compound	space group	method	result	observed
Ca<sub>4</sub>GdO(BO<sub>3</sub>)<sub>3</sub>	No. 8	vdW-DF3-opt2	E<sub>f</sub> -3.2 eV per atom	-
rocksalt NbC	-	AM05	cell parameter a 4.443 angstrom	a = 4.461 Å (γ, fcc (rock-salt))
B1 ThC	-	rev-vdW-DF2	cell parameter a 5.332 angstrom	a = 5.338 Å (NaCl type)
LaPd2As2	I4/mmm	PBE+D3	atomic volume 19 Å³/atom	-